Q: What does DFT-r2SCAN give for Hf2MnAl3 (P6_3/mmc)?
A: The average Bader charge of Hf is 1.00 e, the average Bader charge of Mn is -1.08 e and the average Bader charge of Al is -0.31 e.

Q: What does r²SCAN+rVV10 give for Bi2ZnO4 (C2/m)?
A: The average Bader charge of Bi is 1.84 e, the average Bader charge of Zn is 1.33 e and the average Bader charge of O is -1.25 e.

Task: estimate the DFT-r2SCAN result for Ir2AuB2 (I4/mmm).
Answer: average Bader charge of Ir -0.41 e, average Bader charge of Au -0.27 e and average Bader charge of B 0.54 e

Q: What does DFT-r2SCAN give for La5Cu2Ag (I4/mcm)?
A: The average Bader charge of La is 0.86 e, the average Bader charge of Cu is -1.32 e and the average Bader charge of Ag is -1.68 e.

Task: estimate the DFT-r2SCAN result for Nb6RuPd (Pm-3).
Answer: average Bader charge of Nb 0.57 e, average Bader charge of Ru -1.79 e and average Bader charge of Pd -1.64 e

Task: estimate the r²SCAN+rVV10 result for MgN2I2 (C2/m).
Answer: average Bader charge of Mg 1.68 e, average Bader charge of N -0.01 e and average Bader charge of I -0.83 e

Task: estimate the DFT-r2SCAN result for NaLi2AlH6 (R3).
Answer: average Bader charge of Na 0.84 e, average Bader charge of Li 0.88 e, average Bader charge of Al 2.37 e and average Bader charge of H -0.83 e

Task: estimate the r²SCAN+rVV10 result for Li2HgGeSe4 (I-42m).
Answer: average Bader charge of Li 0.87 e, average Bader charge of Hg 0.44 e, average Bader charge of Ge 1.09 e and average Bader charge of Se -0.82 e

Q: What does DFT-r2SCAN give for YV2B6 (P6/mmm)?
A: The average Bader charge of Y is 1.57 e, the average Bader charge of V is 1.27 e and the average Bader charge of B is -0.69 e.

Task: estimate the DFT-r2SCAN result for PdInTeO6 (P4_2nm).
Answer: average Bader charge of Pd 1.38 e, average Bader charge of In 2.06 e, average Bader charge of Te 3.38 e and average Bader charge of O -1.14 e

Task: estimate the DFT-r2SCAN result for MnPd7Sb2As2 (I4/mmm).
Answer: average Bader charge of Mn 0.96 e, average Bader charge of Pd -0.30 e, average Bader charge of Sb 0.41 e and average Bader charge of As 0.17 e

Task: estimate the DFT-r2SCAN result for Na4ScPu3S8 (R-3m).
Answer: average Bader charge of Na 0.87 e, average Bader charge of Sc 1.89 e, average Bader charge of Pu 1.81 e and average Bader charge of S -1.35 e

Q: What does r²SCAN+rVV10 give for C10H10CoN12O2 (P2_1/c)?
A: The average Bader charge of Co is 1.40 e, the average Bader charge of C is 0.66 e, the average Bader charge of O is -1.27 e, the average Bader charge of N is -0.73 e and the average Bader charge of H is 0.32 e.

Task: estimate the DFT-r2SCAN result for Zr2V3Fe (R-3m).
Answer: average Bader charge of Zr 1.08 e, average Bader charge of V -0.18 e and average Bader charge of Fe -1.63 e

Task: estimate the DFT-r2SCAN result for Fe2Rh3Si (Cmmm).
Answer: average Bader charge of Fe 0.68 e, average Bader charge of Rh -0.73 e and average Bader charge of Si 0.84 e

Q: What does DFT-r2SCAN give for Ba3CuIn2 (C2/c)?
A: The average Bader charge of Ba is 1.09 e, the average Bader charge of Cu is -0.93 e and the average Bader charge of In is -1.17 e.

Task: estimate the DFT-r2SCAN result for LaAc2CuS5 (Cmc2_1).
Answer: average Bader charge of La 1.88 e, average Bader charge of Cu 0.42 e, average Bader charge of Ac 2.08 e and average Bader charge of S -1.29 e

Task: estimate the r²SCAN+rVV10 result for Rb2AuH (Cmcm).
Answer: average Bader charge of Rb 0.77 e, average Bader charge of Au -0.75 e and average Bader charge of H -0.78 e

Q: What does r²SCAN+rVV10 give for C14H15IO4S (P-1)?
A: The average Bader charge of C is 0.17 e, the average Bader charge of H is 0.07 e, the average Bader charge of O is -1.22 e, the average Bader charge of S is 1.38 e and the average Bader charge of I is 0.10 e.

Q: What does DFT-r2SCAN give for Rb2PbCr2O8 (R-3m)?
A: The average Bader charge of Rb is 0.89 e, the average Bader charge of Pb is 1.59 e, the average Bader charge of Cr is 2.17 e and the average Bader charge of O is -0.96 e.

Task: estimate the DFT-r2SCAN result for ScCuZn3 (P2_1/m).
Answer: average Bader charge of Sc 1.55 e, average Bader charge of Cu -0.86 e and average Bader charge of Zn -0.23 e

Q: What does DFT-r2SCAN give for BaNi10P6 (Cmce)?
A: The average Bader charge of Ba is 1.35 e, the average Bader charge of Ni is 0.14 e and the average Bader charge of P is -0.46 e.

Task: estimate the DFT-r2SCAN result for SrAu4Bi (F-43m).
Answer: average Bader charge of Sr 1.44 e, average Bader charge of Au -0.39 e and average Bader charge of Bi 0.10 e

Q: What does r²SCAN+rVV10 give for C7H4ONBr (P2_1)?
A: The average Bader charge of C is 0.14 e, the average Bader charge of H is 0.11 e, the average Bader charge of O is -0.79 e, the average Bader charge of N is -0.58 e and the average Bader charge of Br is -0.07 e.

Task: estimate the r²SCAN+rVV10 result for CuMo6Te6 (C2/m).
Answer: average Bader charge of Cu 0.28 e, average Bader charge of Mo 0.47 e and average Bader charge of Te -0.51 e

Task: estimate the r²SCAN+rVV10 result for CsGdHgTe3 (Cmcm).
Answer: average Bader charge of Cs 0.78 e, average Bader charge of Gd 1.77 e, average Bader charge of Hg 0.02 e and average Bader charge of Te -0.86 e

Task: estimate the DFT-r2SCAN result for RhAl4Ge (I4_1/amd).
Answer: average Bader charge of Rh -4.41 e, average Bader charge of Al 1.74 e and average Bader charge of Ge -2.53 e

Q: What does r²SCAN+U+rVV10 give for FeOF3 (P-1)?
A: The average Bader charge of Fe is 2.16 e, the average Bader charge of O is 0.00 e and the average Bader charge of F is -0.72 e.

Task: estimate the DFT-r2SCAN result for ω-phase FeCu2Al7.
Answer: average Bader charge of Fe -5.42 e, average Bader charge of Cu -1.79 e and average Bader charge of Al 1.28 e

Q: What does r²SCAN+rVV10 give for Rb4GeWSe6 (P1)?
A: The average Bader charge of Rb is 0.81 e, the average Bader charge of Ge is 0.77 e, the average Bader charge of W is 1.28 e and the average Bader charge of Se is -0.89 e.

Q: What does r²SCAN+rVV10 give for Bi2Se2S (R3m)?
A: The average Bader charge of Bi is 1.18 e, the average Bader charge of Se is -0.77 e and the average Bader charge of S is -0.82 e.

Task: estimate the DFT-r2SCAN result for Cu2C3S3 (P-1).
Answer: average Bader charge of Cu 0.58 e, average Bader charge of C -0.11 e and average Bader charge of S -0.28 e